Computed values

[GGA-PBE] L12 AuCu3 (space group Pm-3m): N(E) within ~0.2 eV of EF = 0.279 states/eV per atom
[GGA-PBE] RuNi, (110) film, about 9 Å thick ({100} on the underlying cubic axes): calculated band gap Eg = 0.00 eV
[PBE+D3(BJ)] Se (space group P3_121), antimony substitutional (Sb_{Se}), with 3.7% antimony: cell parameter a = 4.054 Å, c-axis length = 5.143 Å, mean distance between the dopant and its 2 nearest neighbours = 2.662 Å, per-atom volume change ΔV/V0 = -0.167 %
[PBE+D3(BJ)] Si3C2Ge (space group C2), (100) surface, 15.2 Å film (remark: doubtful: it includes the strain energy of another functional's geometry): surface energy = 1.30 J/m^2
[PET-OMAD-S+D3(BJ) (machine-learned potential)] ZrHfBr4Cl4 (space group P2): Hill-averaged shear modulus GH = 7.71 GPa, E_VRH = 19.59 GPa, frequency of the highest optical mode at Γ in the computed cell = 370.1 cm-1, enthalpy of mixing ΔH_mix from the P2 end members HfZrCl8 and HfZrBr8 = 0.269 meV/atom
[HSE06@PBE] HfGeO4 (space group I4_1/a), neutral missing germanium atom (V_{Ge}), 24 atoms per supercell: calculated width of the largest electronic gap close to EF = 3.436 eV, calculated HOMO-LUMO gap = 2.025 eV, total spin magnetic moment of the cell = 4 μ_B, maximum local spin moment = 0.430 μ_B
[r²SCAN+D3(BJ)] CuSnO2 (space group P4mm), free-standing 2D crystal, N = 3 layers (remark: doubtful): N(E) within ~0.2 eV of EF = 0.223 states/eV per atom
[GGA-PBEsol] MoSTe, Bi substituting for Te in a sheet, 1 in 12: cell parameter a = 3.321 Å, geometric thickness (center to center of the outermost atoms) = 3.588 Å, mean distance between the dopant and its 3 nearest neighbours = 2.866 Å, relative change in area per atom = 0.408 %
[Stillinger-Weber (force field)] Cd3ZnTeSe3 (space group R3m): Hill-averaged shear modulus GH = 28.77 GPa, E_VRH = 73.54 GPa, frequency of the highest optical mode at Γ in the computed cell = 290.8 cm-1, enthalpy of mixing ΔH_mix from the P-43m end members Cd3ZnSe4 and Cd3ZnTe4 = 13.14 meV/atom, Poisson's ratio (Hill) = 0.278, longitudinal sound speed in the polycrystalline material = 4.047 km s⁻¹
[r²SCAN] PdNiSi (space group Amm2), (010) surface, 22.5 Å film: work function = 4.89 eV
[LDA] α-GeSe (space group Pnma), free-standing 2D crystal, N = 4 layers (remark: doubtful): cleavage energy Ecl = 0.38 J/m^2
[GGA-PBE] α-CdSO4 (space group Pmn2_1), gallium substituting for cadmium (Ga_{Cd}), 1/4 substitution: cell parameter a = 6.605 Å, lattice parameter b = 4.837 Å, c-axis length = 4.858 Å, mean distance between the dopant and its 6 nearest neighbours = 2.288 Å, per-atom volume change ΔV/V0 = -0.776 %
[rev-vdW-DF2] MoReS4 (space group C2/m), sheet, 1 layer: work function = 4.64 eV
[GGA-PBE] HfN (space group P6_3/mmc): N(E) within ~0.2 eV of EF = 0.265 states/eV per atom
[r²SCAN] Cd9TeSe8 (space group Cm), middle pair: shortest Te–Te distance = 6.160 Å
[PET-OMat-S+D3(BJ) (machine-learned potential)] Al2GaAsSb2 (space group P3m1): elastic stiffness c44 = 27.33 GPa, frequency of the highest optical mode at Γ in the computed cell = 364.6 cm-1
[GGA-PBEsol] alpha-Ta2C(11-20), 4.6 Å thin film: work function = 3.73 eV
[PBE+D3(BJ)] Pt2TiS2Se4 (space group Cm), free-standing 2D crystal, N = 2 layers (remark: doubtful): E_vac − E_VBM = 5.53 eV
[GGA-PBE] Rb4F2BrCl (space group P4/m): bulk modulus B0 = 14 GPa
[GGA-PBEsol] Ni2CoFe3(010) (space group C2/m), 7.2 Å thin film: net magnetic moment μ = 1.90 μB/atom
[r²SCAN] HgTe, (110)-oriented film, roughly 7 Å in thickness, outermost Te sites occupied by Se: E_vac − E_CBM = 4.92 eV
[GGA-PBEsol] Al4Te2SeS, iodine substituting for sulfur (I_{S}) in a sheet, 1/4 substitution: cell parameter a = 3.903 Å, lattice parameter b = 6.699 Å, geometric thickness (center to center of the outermost atoms) = 5.157 Å, mean distance between the dopant and its 3 nearest neighbours = 2.892 Å, relative change in area per atom = 2.162 %
[GGA-PBEsol] Hf3AsPS3 (space group P-6): formation enthalpy = -1.18 eV atom⁻¹
[MACE-MPA-0 (machine-learned potential)] PtTe (space group R-3m), neutral missing tellurium atom (V_{Te}), 28-atom simulation cell, Pt-rich chemical potentials (remark: doubtful: it includes the strain energy of another functional's geometry): E_form = 1.34 eV
[GGA-PBEsol] Ge2BiSbTe5(010) (space group Cm), 9.1 Å thin film: E_vac − E_CBM = 4.35 eV
[SevenNet-l3i5 (machine-learned potential)] KLiTaNbO6 (space group F-43m) (remark: doubtful: the cell and its end members may not have kept one structure): enthalpy of mixing ΔH_mix from the Fm-3m end members K2TaNbO6 and Li2TaNbO6 = 4.552 meV/atom
[PW91] Na3HF2(100) (space group C2/m), 10.0 Å thin film: E_vac − E_CBM = 1.04 eV
[LDA] AgCu2Sn (space group P21/m), neutral Ag vacancy, 32-atom cell, from the pure elements: E_form = 0.41 eV
[PET-OMAD-S (machine-learned potential)] Ba3N (space group P63/mcm), Sr substituting for Ba, 1 in 18: substitution energy E_sub = -0.15 eV
[GGA-PBEsol] Co2Ir(100) (space group Immm), 5.1 Å thin film (remark: doubtful): average nearest-neighbor distance = 2.404 Å, film thickness t from the outermost nuclear positions = 3.552 Å, smallest interatomic separation = 2.394 Å
[PBE+D3] Bi3Se4 (space group R-3m), free-standing 2D crystal, N = 2 layers: N(E) within ~0.2 eV of EF = 0.361 states/eV per atom
[GGA-PBE] AlGaAs2 (space group Pmn2_1): V/N = 23.8 Å³ per atom